| compound | system | theory | remark | result |
|---|---|---|---|---|
| missing oxygen atom in amorphous In-Ga-Zn oxide with In, Ga and Zn in the atomic ratio 4:2:3 | sample #6 (168 atoms), Fermi level at the CBM, relative to ½O$_2$ | DD-PBE0 | a learned potential made the glass; not checked against measurements; corrected for the glass's own relaxation | lowest defect formation energy over all sites, charge state +2 2.71 eV |
| hydrogen interstitial defect in a-Ga-Zn-O, Ga/Zn = 2/1 | averaged over samples, Fermi level at E$_C$, chemical potential from ½H$_2$ | hybrid DFT (HSE06) | a learned potential made the glass; not checked against measurements | lowest defect formation energy over all sites, charge state +1 -0.34 eV; minimum formation energy across sites in the -1 charge state, excluding non-hydride configurations at -1 0.05 eV |
| missing oxygen atom in amorphous In-Ga-Zn oxide with In, Ga and Zn in the atomic ratio 3:2:1 | sample #7 (174 atoms), Fermi level at the CBM, relative to ½O$_2$ | HISS | a learned potential made the glass; not checked against measurements | lowest defect formation energy over all sites, charge state +2 3.21 eV; lowest defect formation energy over all sites, charge state 0 2.75 eV |
| V_O in amorphous In-Ga-O (In:Ga = 1:5 at. ratio) | sample #3 (180 atoms), Fermi level at the CBM, relative to ½O$_2$ | hybrid DFT (HSE06) | a learned potential made the glass; not checked against measurements | lowest defect formation energy over all sites, charge state +2 2.61 eV; lowest defect formation energy over all sites, charge state 0 2.76 eV |
| missing oxygen atom in amorphous In-Ga-Zn oxide with In, Ga and Zn in the atomic ratio 1:3:6 | sample #1 (154 atoms), Fermi level at the CBM, relative to ½O$_2$ | HSE06 (relaxed in HSE06) | a learned potential made the glass; not checked against measurements | lowest defect formation energy over all sites, charge state +2 2.88 eV; lowest defect formation energy over all sites, charge state 0 2.52 eV |
| H interstitial in amorphous In-Ga-Zn-O (In:Ga:Zn = 2:1:1) | sample #5 (171 atoms), Fermi level at the CBM, relative to ½H$_2$ | DFT (r2SCAN) | a learned potential made the glass; not checked against measurements | lowest defect formation energy over all sites, charge state +1 -1.59 eV; minimum formation energy across sites in the -1 charge state, excluding non-hydride configurations at -1 0.95 eV |
| V_O defect in amorphous InGaZnO$_4$ | sample #1 (168 atoms), Fermi level at the CBM, relative to ½O$_2$ | DD-PBE0 | a learned potential made the glass; not checked against measurements | lowest defect formation energy over all sites, charge state +2 2.89 eV; lowest defect formation energy over all sites, charge state 0 2.35 eV |
| H interstitial in amorphous In-Ga-Zn-O (In:Ga:Zn = 2:1:2) | sample #3 (161 atoms), Fermi level at the CBM, relative to ½H$_2$ | hybrid DFT (HSE06) | a learned potential made the glass; not checked against measurements | lowest defect formation energy over all sites, charge state +1 -1.14 eV; minimum formation energy across sites in the -1 charge state, excluding non-hydride configurations at -1 1.02 eV; minimum E$_{form}$ over sites (q = -1, hydroxyl next to 2 trapped electrons) 0.40 eV |
| hydrogen interstitial defect in a-In-Zn-O, In/Zn = 5/1 | sample #7 (174 atoms), Fermi level at the CBM, relative to ½H$_2$ | HSE06 (relaxed in HSE06) | a learned potential made the glass; not checked against measurements | lowest defect formation energy over all sites, charge state +1 -1.56 eV; minimum formation energy across sites in the -1 charge state, excluding non-hydride configurations at -1 0.94 eV; minimum E$_{form}$ over sites (q = -1, hydroxyl next to 2 trapped electrons) 0.68 eV |
| interstitial H in amorphous In-Ga-Zn oxide (In:Ga:Zn = 5:1:3) | 168-atom sample no. 6, Fermi level at the conduction band minimum, against ½H2 | DFT (r2SCAN) | a learned potential made the glass; not checked against measurements | lowest defect formation energy over all sites, charge state +1 -1.50 eV; minimum formation energy across sites in the -1 charge state, excluding non-hydride configurations at -1 1.08 eV |
| interstitial H in amorphous Ga-Zn oxide (Ga:Zn = 1:2) | 156-atom sample no. 5, Fermi level at the conduction band minimum, against ½H2 | DD-PBE0 | a learned potential made the glass; not checked against measurements; includes a lasting rearrangement of the glass | minimum E$_{form}$ over sites (q = -1, hydroxyl next to 2 trapped electrons) -0.95 eV |
| interstitial H in amorphous In-Zn oxide (In:Zn = 2:1) | 168-atom sample no. 2, Fermi level at the conduction band minimum, against ½H2 | DD-PBE0 | a learned potential made the glass; not checked against measurements | lowest defect formation energy over all sites, charge state +1 -1.39 eV; minimum formation energy across sites in the -1 charge state, excluding non-hydride configurations at -1 0.63 eV |
| hydrogen interstitial defect in a-In-Zn-O, In/Zn = 1/1 | sample #4 (162 atoms), Fermi level at the CBM, relative to ½H$_2$ | HSE06 (relaxed in HSE06) | a learned potential made the glass; not checked against measurements; includes a lasting rearrangement of the glass | minimum E$_{form}$ over sites (q = -1, hydroxyl next to 2 trapped electrons) -0.11 eV |
| H interstitial in amorphous In-Ga-Zn-O (In:Ga:Zn = 3:1:1) | sample #3 (168 atoms), Fermi level at the CBM, relative to ½H$_2$ | HSE06 (relaxed in HSE06) | a learned potential made the glass; not checked against measurements; includes a lasting rearrangement of the glass | minimum E$_{form}$ over sites (q = -1, hydroxyl next to 2 trapped electrons) 0.11 eV |
| an O vacancy in amorphous In-Ga-Zn oxide (In:Ga:Zn = 2:3:1) | 174-atom sample no. 4, Fermi level at the conduction band minimum, against ½O2 | DD-PBE0 | a learned potential made the glass; not checked against measurements; corrected for the glass's own relaxation | lowest defect formation energy over all sites, charge state +2 3.32 eV |
| interstitial H in amorphous In-Ga oxide (In:Ga = 3:1) | 180-atom sample no. 7, Fermi level at the conduction band minimum, against ½H2 | HSE06 (relaxed in HSE06) | a learned potential made the glass; not checked against measurements | lowest defect formation energy over all sites, charge state +1 -1.25 eV; minimum formation energy across sites in the -1 charge state, excluding non-hydride configurations at -1 1.00 eV |
| V_O in amorphous In-Ga-O (In:Ga = 2:1 at. ratio) | sample #4 (180 atoms), Fermi level at the CBM, relative to ½O$_2$ | DD-PBE0 | a learned potential made the glass; not checked against measurements | lowest defect formation energy over all sites, charge state +2 2.20 eV; lowest defect formation energy over all sites, charge state 0 2.79 eV |
| missing oxygen atom in amorphous In-Ga-Zn oxide with In, Ga and Zn in the atomic ratio 1:3:2 | sample #5 (168 atoms), Fermi level at the CBM, relative to ½O$_2$ | DD-PBE0 | a learned potential made the glass; not checked against measurements | lowest defect formation energy over all sites, charge state +2 3.86 eV; lowest defect formation energy over all sites, charge state 0 2.70 eV |
| an O vacancy in amorphous Ga2O3 | 180-atom sample no. 3, Fermi level at the conduction band minimum, against ½O2 | HSE06 (relaxed in HSE06) | a learned potential made the glass; not checked against measurements | lowest defect formation energy over all sites, charge state +2 3.56 eV; lowest defect formation energy over all sites, charge state 0 2.92 eV |
| H interstitial in amorphous In-Ga-Zn-O (In:Ga:Zn = 3:1:2) | sample #2 (168 atoms), Fermi level at the CBM, relative to ½H$_2$ | hybrid DFT (HSE06) | a learned potential made the glass; not checked against measurements; includes a lasting rearrangement of the glass | minimum E$_{form}$ over sites (q = -1, hydroxyl next to 2 trapped electrons) 0.22 eV |
| interstitial H in amorphous In-Ga-Zn oxide (In:Ga:Zn = 5:1:6) | 162-atom sample no. 2, Fermi level at the conduction band minimum, against ½H2 | DD-PBE0 | a learned potential made the glass; not checked against measurements | lowest defect formation energy over all sites, charge state +1 -0.80 eV; minimum formation energy across sites in the -1 charge state, excluding non-hydride configurations at -1 0.27 eV |
| V_O in amorphous Ga-Zn-O (Ga:Zn = 1:1 at. ratio) | averaged over samples, Fermi level at E$_C$, chemical potential from ½O$_2$ | HISS | a learned potential made the glass; not checked against measurements | lowest defect formation energy over all sites, charge state +2 4.00 eV; lowest defect formation energy over all sites, charge state 0 3.26 eV |
| hydrogen interstitial defect in a-In-Ga-O, In/Ga = 1/2 | sample #8 (180 atoms), Fermi level at the CBM, relative to ½H$_2$ | DFT (r2SCAN) | a learned potential made the glass; not checked against measurements; includes a lasting rearrangement of the glass | minimum E$_{form}$ over sites (q = -1, hydroxyl next to 2 trapped electrons) 0.06 eV |
| H interstitial in amorphous In-Ga-Zn-O (In:Ga:Zn = 4:1:1) | sample #7 (174 atoms), Fermi level at the CBM, relative to ½H$_2$ | HISS | a learned potential made the glass; not checked against measurements | minimum formation energy across sites in the -1 charge state, excluding non-hydride configurations at -1 0.02 eV |